Simulation summary

HgAg2TeBr2 (Cmc21), (010) surface by r2SCAN meta-GGA (remark: perhaps lowered by a distortion) -> surface energy γ 0.12 J m⁻²
half-Heusler ScPdBi (F-43m) by the RPA on a second structure type (on r2SCAN's orbitals) -> random phase approximation (RPA) energy difference, PbFCl prototype minus this structure 125 meV per atom
La3SiN (Pnma), (010) surface by r2SCAN meta-GGA -> surface energy γ 0.79 J m⁻²
HgZnO2 (R-3m) by AFQMC on cohesion (against r2SCAN) -> auxiliary-field quantum Monte Carlo correction to the cohesive energy -0.04 eV atom⁻¹